Relaxed structures from a DFT study of Ga on As's site near the interface of Al2O3 on cation-terminated In0.5Ga0.5As(001)

They can include metastable forms and reference structures, such as a clean host or a free molecule. Learned potentials proposed many of the starting structures, and made any amorphous part.

A periodic cell (Al58As47Ga29H2In28O98, charge +3, net moment 1 μB), relaxed in r2SCAN:
262
Lattice="11.849 0 0 0 11.7451 0 0.4268 0.5867 31.418" pbc="T T T"
In 0.479 0.127 0.017
Ga 9.126 3.141 0.087
O 7.889 10.609 0.125
Ga 2.656 3.31 0.192
In 11.466 6.632 0.263
In 6.156 0.086 0.438
Ga 8.993 9.296 0.822
Ga 2.939 9.197 0.855
As 4.399 4.747 1.512
As 7.673 1.832 1.668
As 10.29 4.733 1.654
As 7.559 7.476 1.736
As 1.7 1.677 1.82
As 1.571 7.508 1.854
As 10.568 10.804 1.886
As 4.453 10.659 2.015
In 0.082 3.247 3.091
In 5.947 3.295 3.064
Ga 9.047 0.396 3.216
Ga 3.138 6.106 3.167
Ga 8.924 6.1 3.221
In 6.041 8.987 3.257
In 0.116 9.168 3.324
Ga 3.044 0.39 3.382
As 1.722 4.659 4.617
As 7.668 10.562 4.622
As 4.484 1.84 4.731
As 10.346 1.878 4.708
As 7.563 4.653 4.689
As 4.362 7.627 4.721
As 10.328 7.605 4.67
As 1.712 10.628 4.822
In 6.071 0.279 6.108
Ga 3.07 3.276 6.148
In 0.148 6.158 6.083
In 6.03 6.192 6.129
Ga 9.002 9.11 6.114
In 11.907 0.395 6.194
Ga 8.952 3.243 6.172
Ga 3.08 9.141 6.198
As 7.628 1.747 7.638
As 4.438 4.711 7.623
As 10.355 4.749 7.601
As 1.691 7.648 7.602
As 7.616 7.667 7.598
As 4.449 10.607 7.631
As 10.345 10.581 7.608
As 1.717 1.865 7.707
Ga 8.97 6.187 9.05
Ga 3.132 6.26 9.028
Ga 3.062 0.3 9.099
Ga 8.98 0.265 9.083
In 6.04 3.237 9.089
In 6.044 9.136 9.081
In 11.944 9.117 9.065
In 11.808 3.227 9.155
Ga 1.899 4.706 10.504
As 7.638 4.721 10.54
As 4.473 7.63 10.545
As 10.346 7.624 10.524
As 1.673 10.58 10.54
As 10.316 1.705 10.612
As 4.43 1.767 10.562
As 7.641 10.556 10.563
Ga 3.023 9.056 11.931
Ga 8.962 3.235 12.013
In 11.942 0.247 12.085
In 6.079 0.291 12.065
Ga 3.097 3.111 12.139
In 6.064 6.164 12.055
In 11.8 6.154 12.127
Ga 8.965 9.058 12.062
As 4.392 10.506 13.345
As 1.634 1.793 13.537
As 7.626 1.825 13.505
As 4.429 4.673 13.477
As 1.692 7.595 13.47
As 10.322 10.489 13.507
As 10.324 4.605 13.58
As 7.654 7.598 13.572
Ga 3.095 11.983 14.785
Ga 8.996 0.295 14.918
In 6 9.157 14.909
Ga 3.064 6.116 14.955
In 5.985 3.187 15.057
Ga 9.014 6.111 15.104
In 11.798 8.957 15.066
In 11.928 3.222 15.168
As 1.606 10.676 16.193
As 4.496 1.468 16.336
As 7.452 10.787 16.312
As 4.505 7.576 16.371
As 10.373 1.572 16.516
As 7.651 4.568 16.536
As 1.782 4.715 16.5
As 10.399 7.436 16.706
Ga 2.92 9.064 17.426
Ga 8.769 9.132 17.509
Ga 3.072 2.899 17.654
In 6.422 6.462 17.82
In 0.439 0.461 18.049
Ga 8.894 2.809 18.039
O 1.526 8.037 18.14
In 6.102 0.397 18.346
In 0.614 6.183 18.391
O 7.382 8.188 18.381
O 1.616 2.119 18.579
O 7.874 1.492 18.932
O 4.347 3.345 18.929
H 9.647 3.751 19.007
O 2.827 10.049 19.076
O 8.759 10.19 19.108
O 3.333 6.022 19.503
O 4.337 0.717 19.58
Al 1.364 9.014 19.593
O 5.751 10.279 19.664
O 0.748 4.603 19.791
Al 4.564 4.849 19.79
O 6.048 5.854 19.782
Al 7.244 9.312 19.775
O 11.507 9.333 19.819
O 11.681 11.761 19.963
Al 1.166 2.931 20.093
Al 10.205 10.647 20.14
Al 4.054 10.804 20.156
O 11.83 6.947 20.465
Al 4.4 2.251 20.59
Al 8.036 1.473 20.77
O 11.469 2.495 20.812
O 6.295 2.204 20.883
O 2.288 8.331 20.933
Al 3.107 6.818 21.005
O 9.595 0.483 21.118
O 2.627 2.92 21.087
O 7.21 8.213 21.19
Al 0.481 5.501 21.278
Al 11.025 8.333 21.33
O 4.77 4.025 21.365
Al 6.215 6.718 21.368
O 9.6 9.523 21.39
O 8.587 3.096 21.496
Al 11.437 0.856 21.666
O 3.213 10.615 21.79
Al 10.312 3.286 21.95
Al 6.729 3.685 21.91
O 7.361 11.918 21.92
O 2.147 5.66 22.001
O 4.566 6.924 21.978
O 4.33 1.177 22.161
O 10.978 4.904 22.246
O 6.948 5.435 22.349
O 1.274 0.921 22.386
Al 3.09 4.073 22.445
O 9.923 7.383 22.461
Al 8.519 8.544 22.496
O 0.36 9.051 22.508
Al 2.179 9.245 22.468
Al 6.003 1.071 22.628
Al 8.994 11.489 22.823
Al 2.893 12.092 22.826
O 10.877 11.429 23.033
O 11.034 2.291 23.234
O 6.536 2.686 23.354
Al 10.298 6.032 23.502
O 1.623 3.742 23.604
O 2.903 8.092 23.629
O 4.185 4.74 23.696
O 8.576 9.954 23.667
Al 1.077 2.052 23.799
Al 3.826 6.549 23.81
O 7.625 7.678 23.824
Al 11.829 10.214 23.815
O 8.848 1.17 23.954
Al 7.289 5.979 24.043
O 1.819 10.33 24.057
O 8.968 5.166 24.234
O 6.187 0.454 24.385
O 2.826 1.285 24.356
O 11.782 6.358 24.439
Al 7.342 1.78 24.616
Al 1.208 5.103 24.732
O 5.31 6.793 24.73
Al 10.335 1.666 24.897
Al 8.197 8.928 25.097
Al 2.43 8.977 25.095
O 12.114 1.446 25.234
Al 5.062 4.642 25.244
O 6.823 4.769 25.248
O 11.045 9.545 25.236
O 2.66 5.932 25.255
O 6.378 9.533 25.393
O 9.494 7.549 25.544
Al 8.559 4.131 25.705
Al 11.432 7.764 25.703
O 10.258 3.345 25.772
Al 3.716 1.454 25.884
Al 5.421 8.145 25.888
Al 6.094 11.21 25.858
O 4.651 3.016 25.972
O 7.846 2.513 26.088
O 1.273 8.31 26.214
O 3.756 8.746 26.216
O 1.059 4.298 26.313
O 9.77 12.232 26.269
O 4.591 11.795 26.55
O 8.614 9.684 26.7
Al 10.306 10.494 26.697
Al 0.759 1.044 26.843
O 4.559 5.35 26.914
Al 2.644 5.098 27.023
O 2.415 1.484 27.125
Al 11.436 3.662 27.081
Al 9.397 6.64 27.051
O 11.162 6.566 27.052
O 6.59 7.464 27.089
O 12.113 11.17 27.064
O 6.963 12.036 27.211
O 8.757 5.022 27.255
Al 8.478 1.252 27.358
Al 2.622 8.09 27.597
Al 4.885 3.655 27.739
O 11.579 2.072 27.88
O 1.943 6.446 27.989
Al 7.651 8.819 28.037
Al 5.619 6.322 28.129
O 3.127 3.804 28.221
O 10.837 9.444 28.217
Al 5.426 12.099 28.349
Al 12.13 6.205 28.443
O 4.185 7.559 28.418
O 4.938 2.087 28.482
O 6.302 4.6 28.484
O 8.883 7.445 28.47
O 6.088 9.708 28.464
O 8.867 2.641 28.556
Al 12.221 10.415 28.621
Al 3.105 1.948 28.749
Al 8.048 4.198 28.712
O 11.755 4.497 28.684
O 1.968 9.518 28.699
O 9.239 12.021 28.809
Al 10.525 1.436 29.207
O 3.724 11.9 29.153
Al 5.21 8.561 29.437
Al 10.01 8.462 29.457
O 8.452 9.474 29.545
O 11.453 7.176 29.687
O 11.745 11.781 29.719
O 6.199 7.104 29.754
Al 3.035 10.467 29.759
Al 8.072 11.135 29.771
O 6.526 12.025 29.836
O 1.758 2.147 29.941
Al 0.646 3.538 30
O 8.349 4.735 30.437
O 10.908 2.678 30.581
O 4.195 9.382 30.598
H 4.18 3.288 30.691
O 1.483 4.656 31.07
O 10.485 8.816 31.188
O 2.153 10.788 31.256
In 6.98 6.203 31.411

A periodic cell (Al58As47Ga29H2In28O98, charge +4), relaxed in r2SCAN:
262
Lattice="11.849 0 0 0 11.7451 0 0.4268 0.5867 31.418" pbc="T T T"
In 0.47 0.142 0.003
Ga 9.109 3.152 0.083
O 7.875 10.627 0.127
Ga 2.632 3.326 0.175
In 11.463 6.626 0.262
In 6.139 0.093 0.442
Ga 2.917 9.198 0.845
Ga 8.975 9.303 0.805
As 4.381 4.747 1.501
As 7.657 1.84 1.665
As 10.268 4.739 1.656
As 7.539 7.48 1.725
As 1.689 1.681 1.815
As 1.558 7.509 1.855
As 10.552 10.81 1.885
As 4.436 10.652 2.01
In 0.059 3.246 3.077
In 5.926 3.296 3.052
Ga 9.03 0.406 3.206
Ga 3.125 6.101 3.156
Ga 8.895 6.108 3.216
In 6.021 8.982 3.252
In 0.101 9.172 3.313
Ga 3.031 0.383 3.37
As 1.715 4.642 4.596
As 7.661 10.551 4.605
As 4.476 1.827 4.716
As 10.336 1.873 4.7
As 7.535 4.649 4.685
As 4.348 7.61 4.718
As 10.308 7.604 4.656
As 1.698 10.628 4.812
In 0.136 6.145 6.038
In 6.066 0.267 6.092
Ga 8.933 3.237 6.15
Ga 3.056 3.252 6.12
In 6.003 6.182 6.141
Ga 8.99 9.109 6.103
In 11.889 0.387 6.187
Ga 3.068 9.139 6.176
As 7.627 1.732 7.618
As 4.41 4.663 7.627
As 10.351 4.739 7.559
As 1.665 7.639 7.559
As 7.614 7.643 7.589
As 4.447 10.582 7.61
As 10.338 10.567 7.601
As 1.732 1.838 7.695
Ga 8.985 6.165 9.026
Ga 3.091 6.255 8.96
Ga 3.075 0.266 9.093
Ga 8.979 0.26 9.072
In 6.035 3.198 9.088
In 11.79 3.193 9.074
In 6.035 9.112 9.064
In 11.926 9.093 9.054
Ga 1.942 4.638 10.504
As 7.669 4.681 10.498
As 4.445 7.571 10.504
As 10.342 7.595 10.519
As 1.683 10.535 10.513
As 7.634 10.541 10.54
As 4.45 1.707 10.564
As 10.343 1.695 10.603
Ga 3.025 9.01 11.913
Ga 8.979 3.212 12.005
In 6.097 6.137 11.978
Ga 8.951 9.046 12.039
In 6.092 0.252 12.08
Ga 3.099 3.066 12.115
In 11.811 6.129 12.112
In 11.968 11.956 12.058
As 4.393 10.451 13.33
As 4.516 4.61 13.392
As 1.655 1.731 13.536
As 7.652 1.794 13.499
As 1.702 7.555 13.462
As 7.615 7.592 13.528
As 10.318 10.481 13.463
As 10.323 4.59 13.574
Ga 3.19 6.08 14.843
Ga 3.079 11.883 14.8
In 5.974 9.113 14.932
Ga 9.012 12.006 14.929
In 11.74 8.916 15.036
In 11.834 3.083 15.143
In 6.017 3.16 15.056
Ga 9.008 6.154 15.078
As 2.012 4.407 16.208
As 1.59 10.561 16.197
As 4.592 1.334 16.288
As 7.437 10.766 16.301
As 4.47 7.527 16.403
As 7.691 4.547 16.514
As 10.407 1.444 16.592
As 10.37 7.433 16.687
Ga 8.775 9.125 17.509
Ga 2.881 9.015 17.55
Ga 3.19 2.676 17.665
In 6.476 6.452 17.791
Ga 8.936 2.776 18.038
In 0.585 12.05 18.144
O 1.495 7.846 18.19
In 1.632 5.781 18.259
In 6.152 0.361 18.382
O 7.381 8.191 18.395
O 1.649 2.091 18.594
O 4.359 3.367 18.922
O 7.883 1.498 18.95
H 9.665 3.741 18.998
O 3.015 10.095 18.975
O 8.733 10.209 19.109
O 3.365 6.027 19.522
O 4.371 0.764 19.583
Al 0.916 8.406 19.736
O 5.814 10.34 19.706
O 0.799 4.647 19.789
Al 4.632 4.838 19.804
O 6.061 5.886 19.775
Al 7.255 9.324 19.784
O 11.275 9.281 19.811
O 11.684 11.724 20.02
Al 1.188 2.939 20.098
Al 4.08 10.826 20.134
Al 10.143 10.701 20.152
Al 4.426 2.265 20.621
O 11.896 7.105 20.659
Al 8.039 1.507 20.787
O 11.485 2.53 20.801
O 6.311 2.247 20.899
O 2.3 8.364 20.864
O 9.6 0.546 21.119
O 2.647 2.944 21.088
Al 3.141 6.872 21.054
O 7.208 8.239 21.209
Al 0.485 5.555 21.271
O 4.779 4.055 21.379
Al 6.242 6.735 21.369
O 8.593 3.138 21.506
Al 10.892 8.442 21.46
O 9.506 9.677 21.502
Al 11.438 0.884 21.677
O 3.231 10.651 21.774
Al 10.321 3.322 21.937
Al 6.771 3.707 21.938
O 7.366 11.948 21.931
O 2.168 5.682 21.976
O 4.601 6.95 21.976
O 4.34 1.208 22.181
O 10.954 4.966 22.201
O 1.278 0.955 22.388
O 6.96 5.463 22.364
Al 2.167 9.301 22.402
Al 3.093 4.096 22.451
O 9.835 7.451 22.503
O 0.339 9.155 22.49
Al 8.425 8.62 22.564
Al 6.01 1.09 22.652
Al 8.994 11.492 22.826
Al 2.896 12.112 22.83
O 10.87 11.491 23.07
O 11.04 2.339 23.226
O 6.541 2.711 23.375
Al 10.272 6.068 23.492
O 1.613 3.784 23.594
O 2.874 8.111 23.571
O 4.177 4.767 23.706
O 8.526 10.007 23.745
Al 1.081 2.086 23.801
Al 3.806 6.574 23.841
Al 11.848 10.291 23.841
O 8.846 1.201 23.947
O 7.575 7.721 23.874
O 1.839 10.374 24.038
Al 7.267 6.016 24.068
O 8.956 5.205 24.242
O 6.184 0.479 24.402
O 2.822 1.322 24.357
O 11.761 6.394 24.417
Al 7.349 1.797 24.63
Al 1.187 5.139 24.729
O 5.295 6.819 24.742
Al 10.332 1.686 24.883
Al 2.424 8.995 25.054
O 12.111 1.47 25.23
Al 5.06 4.643 25.248
O 2.637 5.975 25.247
Al 8.172 8.96 25.152
O 11.04 9.584 25.233
O 6.815 4.792 25.26
O 6.362 9.564 25.434
O 9.48 7.59 25.561
Al 8.557 4.155 25.706
Al 11.416 7.803 25.698
O 10.254 3.369 25.762
Al 3.703 1.474 25.89
Al 5.412 8.168 25.903
Al 6.081 11.24 25.875
O 4.644 3.03 25.981
O 7.842 2.539 26.101
O 1.265 8.341 26.184
O 3.741 8.769 26.183
O 9.761 0.513 26.268
O 1.05 4.327 26.307
O 4.577 11.821 26.567
O 8.608 9.713 26.741
Al 10.296 10.524 26.705
Al 0.745 1.071 26.844
O 4.545 5.367 26.907
Al 2.634 5.124 27.022
O 11.159 6.595 27.043
O 2.401 1.509 27.131
Al 11.426 3.688 27.076
Al 9.394 6.663 27.058
O 6.598 7.481 27.09
O 12.099 11.198 27.065
O 6.948 12.067 27.225
O 8.76 5.041 27.258
Al 8.471 1.271 27.36
Al 2.612 8.123 27.569
Al 4.872 3.678 27.744
O 11.569 2.101 27.882
O 1.938 6.479 27.977
Al 5.615 6.339 28.118
Al 7.654 8.83 28.066
O 3.112 3.831 28.224
O 10.838 9.458 28.22
Al 12.128 6.231 28.434
O 4.186 7.593 28.382
Al 5.414 12.137 28.36
O 4.922 2.118 28.5
O 6.297 4.618 28.474
O 8.884 7.456 28.488
O 6.103 9.72 28.496
O 8.871 2.658 28.563
Al 12.216 10.438 28.618
Al 8.043 4.213 28.707
O 11.748 4.524 28.677
O 1.964 9.544 28.681
Al 3.09 1.973 28.754
O 9.227 12.035 28.808
Al 10.502 1.465 29.201
O 3.712 11.926 29.166
Al 5.197 8.572 29.436
Al 10.017 8.476 29.465
O 8.462 9.486 29.572
O 11.456 7.192 29.688
O 11.732 11.805 29.716
O 6.172 7.107 29.754
Al 3.026 10.484 29.752
Al 8.056 11.148 29.768
O 6.514 12.049 29.842
O 1.746 2.175 29.948
Al 0.625 3.561 29.994
O 8.334 4.746 30.437
O 10.895 2.7 30.582
O 4.173 9.387 30.592
H 4.163 3.3 30.686
O 1.46 4.679 31.073
O 10.486 8.817 31.201
O 2.135 10.796 31.249
In 6.967 6.206 31.402

A periodic cell (Al58As47Ga29H2In28O98, charge +2), relaxed in r2SCAN:
262
Lattice="11.849 0 0 0 11.7451 0 0.4268 0.5867 31.418" pbc="T T T"
In 0.483 0.129 0.033
In 6.557 5.629 0.003
Ga 9.133 3.15 0.093
O 7.902 10.614 0.127
Ga 2.673 3.316 0.207
In 11.474 6.643 0.264
In 6.168 0.093 0.443
Ga 9.007 9.3 0.835
Ga 2.946 9.203 0.859
As 4.412 4.756 1.516
As 10.309 4.738 1.648
As 7.684 1.837 1.671
As 7.574 7.482 1.737
As 1.707 1.686 1.817
As 1.579 7.517 1.857
As 10.579 10.807 1.887
As 4.459 10.672 2.01
In 0.095 3.253 3.104
In 5.959 3.303 3.074
Ga 9.058 0.394 3.223
Ga 3.149 6.117 3.175
Ga 8.945 6.099 3.218
In 6.048 8.996 3.251
In 0.123 9.177 3.337
Ga 3.047 0.402 3.386
As 1.733 4.67 4.627
As 7.673 10.57 4.623
As 4.487 1.851 4.734
As 10.356 1.881 4.716
As 7.592 4.658 4.68
As 4.376 7.643 4.714
As 10.344 7.604 4.675
As 1.72 10.638 4.827
In 6.072 0.285 6.109
In 0.164 6.168 6.109
In 6.051 6.192 6.106
Ga 9.009 9.108 6.114
In 11.923 0.407 6.212
Ga 8.965 3.247 6.184
Ga 3.089 3.297 6.172
Ga 3.078 9.138 6.204
As 7.627 1.749 7.643
As 4.477 4.748 7.606
As 10.367 4.748 7.62
As 1.72 7.647 7.622
As 7.617 7.679 7.592
As 4.45 10.619 7.628
As 10.351 10.581 7.61
As 1.706 1.897 7.73
Ga 8.965 6.194 9.045
Ga 3.053 0.307 9.093
Ga 8.973 0.256 9.084
In 6.032 3.249 9.08
Ga 3.148 6.224 9.077
In 6.041 9.142 9.079
In 11.949 9.104 9.064
In 11.811 3.261 9.245
Ga 1.89 4.748 10.499
As 7.636 4.721 10.542
As 10.342 7.62 10.528
As 4.494 7.654 10.546
As 1.668 10.58 10.54
As 10.292 1.688 10.614
As 4.416 1.78 10.556
As 7.633 10.553 10.569
Ga 3.015 9.045 11.926
Ga 8.944 3.221 12.016
In 6.054 6.165 12.048
In 11.928 0.237 12.081
In 6.055 0.289 12.057
Ga 3.066 3.103 12.137
In 11.785 6.084 12.094
Ga 8.958 9.046 12.062
As 4.375 10.502 13.348
As 1.667 7.568 13.447
As 1.618 1.781 13.542
As 7.606 1.812 13.507
As 4.41 4.672 13.466
As 10.311 10.479 13.511
As 10.3 4.593 13.591
As 7.645 7.588 13.579
Ga 3.075 11.975 14.788
Ga 8.986 0.29 14.916
Ga 3.044 6.111 14.942
In 5.987 9.152 14.901
In 5.958 3.18 15.042
In 11.792 8.935 15.046
Ga 8.991 6.088 15.103
In 11.919 3.217 15.165
As 1.588 10.659 16.193
As 4.481 1.461 16.338
As 7.445 10.776 16.312
As 4.492 7.568 16.363
As 10.361 1.568 16.518
As 7.622 4.554 16.539
As 1.768 4.714 16.503
As 10.381 7.426 16.699
Ga 2.905 9.049 17.419
Ga 8.759 9.124 17.506
Ga 3.065 2.901 17.649
In 6.402 6.458 17.815
In 0.429 0.458 18.042
Ga 8.874 2.81 18.028
O 1.521 8.015 18.147
In 6.092 0.39 18.329
In 0.544 6.186 18.363
O 7.374 8.178 18.383
O 1.611 2.114 18.578
O 7.861 1.487 18.932
O 4.344 3.336 18.932
H 9.631 3.737 19.009
O 2.822 10.035 19.075
O 8.755 10.179 19.112
O 3.36 6.022 19.501
O 4.334 0.708 19.586
Al 1.361 8.999 19.592
O 5.743 10.267 19.665
O 0.745 4.609 19.778
Al 4.576 4.84 19.79
O 6.064 5.839 19.788
Al 7.237 9.305 19.771
O 11.506 9.332 19.821
O 11.677 11.759 19.963
Al 1.162 2.937 20.084
Al 10.202 10.645 20.136
Al 4.049 10.794 20.151
O 11.816 6.948 20.463
Al 4.394 2.245 20.588
Al 8.031 1.471 20.765
O 11.469 2.498 20.811
O 6.292 2.202 20.89
O 2.285 8.322 20.936
Al 3.113 6.812 20.998
O 9.591 0.484 21.117
O 2.621 2.921 21.084
O 7.211 8.21 21.192
Al 0.48 5.503 21.266
Al 11.023 8.334 21.332
O 4.768 4.021 21.369
Al 6.217 6.714 21.367
O 9.602 9.527 21.396
O 8.585 3.095 21.498
Al 11.438 0.854 21.658
O 3.211 10.611 21.789
Al 10.312 3.285 21.947
Al 6.729 3.685 21.912
O 7.36 11.918 21.921
O 2.147 5.657 21.992
O 4.568 6.924 21.979
O 4.326 1.178 22.165
O 10.979 4.904 22.241
O 1.274 0.92 22.386
Al 3.091 4.073 22.441
O 6.946 5.434 22.356
O 9.922 7.385 22.464
Al 8.518 8.547 22.496
O 0.359 9.049 22.51
Al 2.178 9.241 22.466
Al 6.002 1.074 22.626
Al 8.995 11.491 22.819
Al 2.891 12.088 22.826
O 10.878 11.431 23.03
O 11.034 2.295 23.234
O 6.535 2.688 23.358
Al 10.299 6.031 23.5
O 1.626 3.742 23.603
O 2.904 8.091 23.629
O 4.185 4.741 23.696
O 8.576 9.957 23.667
Al 1.077 2.052 23.796
Al 3.831 6.551 23.809
O 7.629 7.681 23.827
Al 11.829 10.216 23.814
O 8.85 1.171 23.952
Al 7.285 5.985 24.048
O 1.82 10.33 24.055
O 8.968 5.17 24.236
O 6.189 0.454 24.384
O 2.825 1.281 24.357
O 11.782 6.357 24.437
Al 7.344 1.779 24.615
Al 1.21 5.103 24.73
O 5.316 6.799 24.725
Al 10.336 1.669 24.897
Al 8.2 8.931 25.097
Al 2.431 8.977 25.094
O 12.115 1.446 25.233
Al 5.063 4.632 25.242
O 6.822 4.77 25.25
O 11.046 9.546 25.235
O 2.661 5.935 25.252
O 6.38 9.534 25.391
O 9.497 7.552 25.548
Al 8.561 4.134 25.707
Al 11.432 7.764 25.704
O 10.262 3.349 25.772
Al 3.717 1.45 25.885
Al 5.424 8.147 25.889
Al 6.097 11.211 25.858
O 4.654 3.011 25.969
O 7.851 2.514 26.084
O 1.273 8.311 26.212
O 3.757 8.746 26.213
O 1.063 4.298 26.311
O 9.772 12.234 26.267
O 4.593 11.79 26.547
O 8.616 9.688 26.698
Al 10.31 10.497 26.698
Al 0.761 1.044 26.842
O 4.562 5.349 26.907
Al 2.647 5.099 27.023
O 2.417 1.483 27.125
Al 11.441 3.664 27.083
Al 9.4 6.642 27.055
O 11.165 6.564 27.052
O 6.595 7.464 27.084
O 12.117 11.17 27.062
O 6.967 12.039 27.207
O 8.757 5.026 27.256
Al 8.483 1.256 27.361
Al 2.624 8.091 27.597
Al 4.888 3.654 27.739
O 11.577 2.071 27.873
O 1.945 6.447 27.985
Al 7.652 8.824 28.037
Al 5.624 6.323 28.127
O 3.132 3.803 28.214
O 10.839 9.447 28.214
Al 12.133 6.205 28.447
O 4.188 7.557 28.413
Al 5.434 12.095 28.353
O 4.942 2.084 28.477
O 6.303 4.601 28.48
O 8.886 7.452 28.47
O 6.083 9.709 28.452
O 8.863 2.646 28.552
Al 12.224 10.418 28.622
Al 8.05 4.202 28.718
O 11.764 4.496 28.684
O 1.973 9.519 28.695
Al 3.108 1.947 28.751
O 9.249 12.027 28.809
Al 10.541 1.435 29.213
O 3.73 11.898 29.151
Al 5.212 8.562 29.434
Al 10.013 8.469 29.459
O 8.452 9.482 29.538
O 6.205 7.108 29.749
O 11.455 7.181 29.684
O 11.755 11.783 29.718
Al 3.038 10.468 29.761
Al 8.087 11.144 29.78
O 6.536 12.024 29.835
O 1.758 2.143 29.931
Al 0.658 3.541 30.007
O 8.354 4.742 30.437
O 10.915 2.682 30.577
O 4.198 9.382 30.594
H 4.182 3.293 30.686
O 1.502 4.661 31.062
O 10.495 8.831 31.18
O 2.156 10.789 31.253
